First-principles data

[r²SCAN+rVV10] S-covered Mo(100) at a coverage of 7.6 S atoms/nm², starting from the clean surface, reaction H2S(g) → S(surface) + H2(g), surface unit cell of 0.79 nm² (remark: this method missed its lab check; r2SCAN+rVV10's magnetism here may be an artefact): mean ΔE_rxn from zero up to this coverage = -3.10 eV
[RPBE//r²SCAN+rVV10] H-terminated Si(100)-(2×1) with one H per dimer atom, reaction Si-H* + Si(OEt)4 → Si-Si(OEt)3* + EtOH (ligand exchange on a hydrogen-ended surface), surface cell area 1.18 nm² (remark: not checked against measurements): precursor-state adsorption energy before reaction (negative = bound) = 0.39 eV, reaction energy with both reactants and products at infinite separation = 1.20 eV, E(separated products, best site found) − E(separated reactants) = 1.18 eV, reaction energy ΔE, separated reactants → adsorbed products (before desorption) = 1.57 eV, energy cost of desorbing the gaseous product from the surface = -0.37 eV
[ωB97M-V//r²SCAN+rVV10] amorphous Si3N4 with 4.3 NH2 and 4.3 NH per nm², reaction [C5H9O2]* + HfCl4 → Cl* + [C5H9O2]HfCl3 at a full inhibitor layer of pivalic acid (bound by tBuCOOH + NH2* → C5H9O2* + NH3; 3.4 per nm²), 1.16 nm² cell (remark: not checked against measurements; from a constrained structure, not a true saddle; its edge-sharing tetrahedra may be unusually reactive; one patch of a glass that a learned potential made; the slab has a lower form): transition-state energy referenced to the reactants at infinite separation = 3.16 eV, activation energy from the adsorbed state = 3.60 eV
[r²SCAN+rVV10] single ruthenium adatom at a close-packed step of W(110) (remark: this method missed its lab check on metal adatoms; the slab's magnetism may be an artefact): adatom adsorption energy at the lower step edge, referenced to the isolated atom (negative if bound) = -6.776 eV
[HSE06 on r²SCAN geometries] a-InZnO (In:Zn = 1:5), O atom (bonded to 1 In and 3 Zn at 2.03 to 2.21 Å), pristine structure from quench run 2 (remark: such values missed their lab check; a learned potential made the glass): ¹⁷O NMR quadrupolar coupling parameter C_Q = -2.13 MHz
[LAK on r²SCAN geometries] amorphous phase of InGaZnO4 (3 K/ps quench), O atom (bonded to 4 In and 1 Zn; 2.68 Å from the defect) at an O vacancy holding one H (charge -1; as H on metal; the missing O was bonded to 2 In and 1 Ga; nearest metals Ga at 1.7 Å, In at 1.8 Å, In at 2.2 Å, Ga at 3.3 Å and Zn at 3.5 Å) (remark: such values missed their lab check; a learned potential made the glass; it may ionize in a larger cell; metals trap two of the electrons, and in HSE06 such forms are almost never as stable as charge +1): ¹⁷O NMR quadrupolar coupling parameter C_Q = -2.21 MHz
[rev-vdW-DF2] elementary step Ir(CH2CHCH2)2* + * → Ir(CH2CHCH2)(CH2CCH2)* + H* on Ir(111) (remark: this method missed its lab check; the barrier may be far too high, as the path may not begin at the reactant's lowest pose): activation energy from the adsorbed reactant = 0.50 eV
[r²SCAN ΔSCF on r²SCAN+rVV10 geometries] OH-terminated α-quartz SiO2(0001) with 9.7 OH nm⁻² as geminal silanols, C atom (bonded to 3 H and C; one of 3 alike) of intact adsorbed AlEt3, 0.70 nm⁻² coverage (remark: not checked against measurements): C 1s XPS chemical shift vs. C bonded to 3 H and one C in gaseous triethylaluminium = -0.88 eV, initial-state part of the C 1s shift (relative to C bonded to 3 H and C in gaseous AlEt3) = -0.10 eV, final-state (screening) part of the C 1s shift (relative to C bonded to 3 H and C in gaseous AlEt3) = -0.78 eV
[HSE06 ΔSCF on r²SCAN geometries] wurtzite AlN, complex formed by germanium incorporated on the aluminum sublattice and a nitrogen-site vacancy, charge +2, atom: Ge with 3 N at 1.92 to 1.93 Å, part of the defect (remark: such values missed their lab check): ΔE_B(Ge 2p) relative to Ge_Al (q = +1) = -0.20 eV
[HSE06 (relaxed in HSE06)] one added water molecule (whole or as two hydroxyls) in amorphous In-Ga-Zn oxide (In:Ga:Zn = 1:1:2), at a site beside a void where it rests at charge 0 as two hydroxyls, with O bonded to Ga at 1.87 Å, Zn at 2.03 Å, and O bonded to Zn at 2.04 Å, Zn at 2.19 Å, In at 2.19 Å, Fermi level at the conduction band minimum, against water vapour (remark: a learned potential made the glass; not checked against measurements, and a related check on crystals missed; without dispersion; one site in one model; includes a lasting rearrangement of the glass): charged-state formation energy (q = 0) = -0.76 eV
[r2SCAN] Pbca-HfO2 (antipolar orthorhombic polymorph), epitaxially strained to the (001) plane of the polar phase at -1% biaxial strain, in its own lowest-energy orientation (remark: not checked against measurements): shortest lattice parameter of the pseudocubic cell = 4.980 Å, second-longest pseudocubic lattice parameter = 5.083 Å, longest pseudocubic axis = 5.194 Å
[optB88-vdW//r²SCAN+rVV10] Ru (0001), bare, reaction HfI4 → HfI3* + I* at a full inhibitor layer of 3-hexyne (bound by hexyne → C6H9* + ½ H2; 3.2 per nm²), less one molecule per cell,, 1.57 nm² surface unit cell (remark: not checked against measurements; from a constrained structure, not a true saddle; the inhibitors move aside, over an unknown barrier; the top may be a constrained point on the way into the layer): transition-state energy referenced to the reactants at infinite separation = -0.20 eV, increase in TS energy caused by the inhibitor, relative to the uninhibited surface, each at its best site = 4.44 eV
[HSE06 on r²SCAN+rVV10 geometries] van der Waals stack of 3 MoS2 monolayers arranged as AbA/BcB/CbC, bottom-up stacking notation, uppercase anions (remark: not checked against measurements): calculated E_gap = 1.58 eV
[ωB97M(2)//PBE0-D3(BJ)] gas-phase reaction Ta((CH3)3CN)(N(CH3)2)3 → Ta((CH3)3CN)(CH3NCH2)(N(CH3)2) + HN(CH3)2 (remark: not checked against measurements): reaction enthalpy at 298 K = 268.1 kJ mol⁻¹
[PBEsol] wurtzite Al0.67Sc0.33N with Gd on 16.7% of the cation sites, stress-free, one quasi-random Al24Sc16Gd8N48 cell: stiffened longitudinal acoustic velocity along c = 6.91 km s⁻¹
[r2SCAN] tetragonal (P42/nmc) Hf0.5Zr0.5O2 with Sn on 12.5% of the cation sites, stress-free, one quasi-random Hf14Zr14Sn4O64 cell (remark: not checked against measurements): shortest lattice parameter of the pseudocubic cell = 5.085 Å, second-longest pseudocubic lattice parameter = 5.086 Å, longest pseudocubic axis = 5.269 Å
[PBE0-D3(BJ)/SMD//B3LYP-D4] the aqueous oxidation of the Ge-Ge bond of Ge(GeH3)2(OH)-GeH3 (a cluster model of germanium) by H2O2, 3 further explicit waters, etchant at 1 mol/L, one-step oxidation (remark: this method missed its lab check; B3LYP-D4 and ωB97M-V disagree, so the saddle may be misplaced; ωB97M-V's barriers for Ge and SiGe are far above those from measured etch rates): Gibbs energy of activation at 25 °C taken as the largest increase from the reactants or any preceding minimum = 134.1 kJ mol⁻¹, log10 of the Eyring rate constant per bond (s⁻¹) at 25 °C and 1 M etchant = -10.7
[scalar-relativistic CCSD(T)] isolated neutral Li–Na atom pair, lowest state found, head-on (180° c.m. scattering), c.m. energies (remark: not checked against measurements): distance of closest approach at 1000 eV = 0.1811 Å, distance of closest approach at 3000 eV = 0.0927 Å
[HSE06 (partly with r²SCAN force constants) + T-matrix and Boltzmann transport] c-BP, tin incorporated on the boron sublattice, 1×10²⁰ cm⁻³ of defects in the +1 charge state, neglecting phonon-carrier scattering (remark: the same calculation in r2SCAN missed its lab check on dopants that give free carriers; from a small supercell, whose images affect the defect strongly): k_L (T = 200 K) = 214 W/m·K, k_L (T = 400 K) = 121 W/m·K, k_L (T = 600 K) = 90.6 W/m·K
[ωB97X-D3(BJ)] precursor complex in the gas-phase ligand metathesis of YCl3 with Si2H6 giving YHCl2 and SiH3SiH2Cl, 2S+1 = 1: relative entropy at 298 K and 1 bar (vs. separated reactants) = -146.3 J/(mol K), Y···Si separation in the additional bonding contact between the reactants = 3.05 Å, Mayer bond order for the additional inter-reactant Y-Si bond = 0.22, Y···H separation in the additional bonding contact between the reactants = 2.42 Å, Mayer bond order for the additional inter-reactant Y-H bond = 0.13, overall charge on the first reactant's atoms by Hirshfeld (stockholder) partitioning = -0.20 e
[r²SCAN ΔSCF on r²SCAN+rVV10 geometries] clean (100)-oriented TiN surface, S atom (in CH3O2S; bonded to 2 O and C) of reacted MeSO3H (split into CH3O2S (on Ti) and OH (on Ti)), 0.86 nm⁻² coverage (remark: its lab check passed, but had no case like this; other products may be lower): S 2p3/2 binding energy (referenced to the Fermi level, calibrated to one measured line) = 167.05 eV
[DD-PBE0] interstitial O in amorphous In-Ga-Zn oxide (In:Ga:Zn = 2:3:1), at a site where it rests at charge 0 as a peroxide ion, with O bonded to Ga at 1.93 Å, In at 2.18 Å, In at 2.41 Å, and O bonded to Ga at 2.04 Å, Ga at 2.25 Å, Fermi level at the conduction band minimum, against ½O2 (remark: a learned potential made the glass; not checked against measurements, and a related check on crystals missed; a single hole may be bound too weakly; one site in one model): charged-state formation energy (q = -1) = -0.28 eV
[scalar-relativistic r²SCAN] isolated neutral N–Sr atom pair, lowest-lying electronic state obtained: HOMO eigenvalue at an interatomic distance of 1.6 Å = -3.69 eV, HOMO eigenvalue at an interatomic distance of 1.8 Å = -3.32 eV, HOMO eigenvalue at an interatomic distance of 2 Å = -2.74 eV
[rev-vdW-DF2//r²SCAN+rVV10] fluorinated α-Al2O3(0001) with 15.3 F/nm², reaction Al* + DME(g) → Al(DME)* (DME = 1,2-dimethoxyethane) at a top Al atom (originally bonded to 3 O and 3 F), surface unit cell of 1.37 nm² (remark: not checked against measurements; a state may be metastable): ligand-uptake reaction energy = 0.20 eV